We ran PBEsol ΔSCF on r2SCAN+rVV10 geometries on a surface Mo atom (bonded to 2 O and 10 Mo, and to Co of the adsorbate; 1.0 Å below the adsorbate-free surface's top heavy atom) beside reacted dicobalt hexacarbonyl tert-butylacetylene (rearranged) on Mo(110) with one threefold-site O atom per two top-layer Mo atoms (2×1 periodicity) (coverage 0.55 per nm²) (remark: its lab check passed, but had no case like this; other products may be lower) and found that its Mo 3d5/2 BE (vs. EF, one-point calibration to experiment) is 228.22 eV and its Mo 3d5/2 BE shift from the substrate signal is 0.33 eV. We ran PBEsol ΔSCF on r2SCAN+rVV10 geometries on a Mo atom (in ClMoO2; bonded to 2 O and Cl, and to S of the surface) of the adsorbed product of the step S-H* + MoO2Cl2 → S-MoO2Cl* + HCl on (2×1)-reconstructed Ge(100) surface with one Ge–SH and one Ge–H per dimer, all Ge–SH on the same side of the row (coverage 0.78 per nm²) (remark: its lab check passed, but had no case like this; its calibration, in a metal, may not carry over; the product may have lower forms; less sure, as electrons probably drifted into a level that the hole pulls down; functionals disagree widely; less sure for a transition metal in a compound) and found that its Mo 3d5/2 core ionization energy (relative to the vacuum level of the surface with no adsorbate, calibrated using one experimental peak) is 235.61 eV.